Calculated properties

Crystal & Space group & Method & Number of electrons in occupied 3d states per Sc atom & Mean energy of the filled scandium 3d states measured from the Fermi level [eV] & Number of electrons in occupied 5d states per Ir atom & Mean energy of the filled iridium 5d states measured from the Fermi level [eV] & Number of electrons in occupied 4d states per Ag atom & Mean energy of the filled silver 4d states measured from the Fermi level [eV] \\
\hline
Sc4Ir3Ag & P4/mmm & DFT-r2SCAN & 1.9 & -2.77 & 8.1 & -3.12 & 9.8 & -5.34 \\